We ran HISS on cobalt substituting for titanium in rutile TiO2 (spin magnetic moments of 2 and 1 μB in charge states +1 and 0, respectively) (remark: one charge is never the lowest (negative U); the same atoms are lower as another defect; a lower electronic state was found; depends on the cell's size; the host also self-traps holes; such values missed their lab check) and found that its vertical optical transition energy for hole ionization at q = +1 is 2.71 eV.
When S diffusion along the coincidence interface of Ir(111) with bcc Ta(110) (matched at 6:5 surface cells, rotated by 19.5°, Ta strained by 0.8% and -1.3%) is calculated with RPBE (remark: the same calculation in r2SCAN missed its lab check; an idealized interface; metastable, as the host can rebuild around the defect; the defect probably lies lower away from the interface), the sulfur interstitial or interstitialcy migration barrier in the [-101] direction is 0.51 eV and the sulfur interstitial or interstitialcy migration barrier in the [1-21] direction is 0.51 eV.